{"compound": "amorphous InGaZnO4 of low density (4.75 g/cm³)", "system": "O atom (neighbours Ga at 1.92 Å (which has 4 O), In at 2.16 Å (5 O), In at 2.26 Å (5 O), In at 2.49 Å (5 O); 2.73 Å from the defect) at an O vacancy holding one H (charge +1; as H on metal; the missing O was bonded to 2 In, 1 Ga and 1 Zn; nearest metals Ga at 2.0 Å, In at 2.0 Å, In at 2.5 Å, Zn at 2.8 Å and Zn at 3.5 Å)", "method": "HSE06 ΔSCF on r2SCAN geometries", "remark": "not checked against measurements; a learned potential made the glass; without the cell's charged background, about 0.2 eV higher per unit of positive charge", "core-level O 1s binding-energy shift (relative to its element's mean in the defect-free film) [eV]": 0.79}